First-principles data

## MnAl2 (I41/amd)
r2SCAN meta-GGA results
largest atomic moment: 3.01 μB
magnetisation: 0.78 T
size of the spin polarisation at Fermi level: 26 %
lead of parallel spins over the best other order: 8 meV per magnetic atom

## Co4NiGa5 (No. 83)
r2SCAN meta-GGA results
largest atomic moment: 0.90 μB
magnetisation: 0.00 T
size of the spin polarisation at Fermi level: 0.00 %
lead of parallel spins over the best other order: -15 meV per magnetic atom

## MnTaNb2S6 (P63/mcm)
r²SCAN+rVV10 results
largest atomic moment: 4.08 μB
magnetisation: 0.28 T
size of the spin polarisation at Fermi level: 51 %
lead of parallel spins over the best other order: 13 meV per magnetic atom

## NbWO5 (No. 15)
r²SCAN+U results
largest atomic moment: 0.42 μB
magnetisation: 0.00 T
lead of parallel spins over the best other order: -1 meV per magnetic atom

## AgFe3S5 (P21)
r2SCAN meta-GGA results
largest atomic moment: 3.39 μB
magnetisation: 0.00 T
lead of parallel spins over the best other order: -525 meV per magnetic atom

## Cu2Ni2O5 (No. 33)
r²SCAN+U results
largest atomic moment: 1.65 μB
magnetisation: 0.00 T
lead of parallel spins over the best other order: -27 meV per magnetic atom

## SrCuAsF7 (No. 2)
r2SCAN meta-GGA results
remark: the magnetic order is undecided
largest atomic moment: 0.76 μB
magnetisation: 0.08 T
lead of parallel spins over the best other order: 0.0 meV per magnetic atom

## Fe2PdSn (No. 156)
r2SCAN meta-GGA results
remark: the magnetic order is undecided
largest atomic moment: 3.08 μB
magnetisation: 1.02 T
size of the spin polarisation at Fermi level: 38 %
lead of parallel spins over the best other order: 1 meV per magnetic atom

## MoPd5Te (No. 123)
r2SCAN meta-GGA results
largest atomic moment: 1.36 μB
magnetisation: 0.00 T
size of the spin polarisation at Fermi level: 0.00 %
lead of parallel spins over the best other order: -15 meV per magnetic atom

## Mg11V5O16 (No. 123)
r²SCAN+U results
largest atomic moment: 2.17 μB
magnetisation: 0.00 T
lead of parallel spins over the best other order: -321 meV per magnetic atom

## Ag2TaNbTe5 (No. 69)
r²SCAN+rVV10 results
remark: the magnetic order is undecided
largest atomic moment: 0.75 μB
magnetisation: 0.00 T
size of the spin polarisation at Fermi level: 0.00 %

## CrCoGa4 (P4/mmm)
r2SCAN meta-GGA results
largest atomic moment: 3.09 μB
magnetisation: 0.00 T
size of the spin polarisation at Fermi level: 0.00 %
lead of parallel spins over the best other order: -93 meV per magnetic atom

## TiPd4Cu3 (No. 229)
r2SCAN meta-GGA results
largest atomic moment: 0.42 μB
magnetisation: 0.07 T
size of the spin polarisation at Fermi level: 49 %
lead of parallel spins over the best other order: 15 meV per magnetic atom

## B2 HfCo (Pm-3m)
r2SCAN meta-GGA results
largest atomic moment: 1.44 μB
magnetisation: 0.35 T
size of the spin polarisation at Fermi level: 63 %
lead of parallel spins over the best other order: 34.1 meV per magnetic atom

## EuNi3N3 (No. 15)
r2SCAN meta-GGA results
largest atomic moment: 6.44 μB
magnetisation: 0.00 T
size of the spin polarisation at Fermi level: 0.00 %
lead of parallel spins over the best other order: -4.1 meV per magnetic atom

## Cd2NiO2(OH)2 (No. 166)
HSE06 hybrid DFT results
largest atomic moment: 1.72 μB
magnetisation: 0.00 T

## Ga2TaTe5 (P21/m)
r²SCAN+rVV10 results
remark: the magnetic order is undecided
largest atomic moment: 0.12 μB
magnetisation: 0.01 T
size of the spin polarisation at Fermi level: 52 %

## SrMnGeO5 (No. 58)
r²SCAN+U results
largest atomic moment: 2.52 μB
magnetisation: 0.00 T
lead of parallel spins over the best other order: -24 meV per magnetic atom

## CoMnBO5 (No. 2)
r²SCAN+U results
remark: the magnetic order is undecided
largest atomic moment: 2.53 μB
magnetisation: 0.00 T
lead of parallel spins over the best other order: -14 meV per magnetic atom

## Cr3OsO6F2 (No. 71)
r²SCAN+rVV10 results
largest atomic moment: 2.39 μB
magnetisation: 0.57 T

## FeNbTe (F-43m)
r²SCAN+rVV10 results
largest atomic moment: 0.66 μB
magnetisation: 0.20 T
size of the spin polarisation at Fermi level: 71 %
lead of parallel spins over the best other order: 27 meV per magnetic atom

## MnRuO3(SO4) (No. 147)
r²SCAN+U+rVV10 results
remark: the magnetic order is undecided
largest atomic moment: 2.71 μB
magnetisation: 0.11 T
size of the spin polarisation at Fermi level: 100 %
lead of parallel spins over the best other order: -117 meV per magnetic atom

## FeSe (No. 129)
r2SCAN meta-GGA results
largest atomic moment: 3.07 μB
magnetisation: 0.00 T
lead of parallel spins over the best other order: -335.5 meV per magnetic atom

## CaMnAl2O6 (No. 151)
r²SCAN+U results
largest atomic moment: 2.64 μB
magnetisation: 0.00 T
lead of parallel spins over the best other order: -1 meV per magnetic atom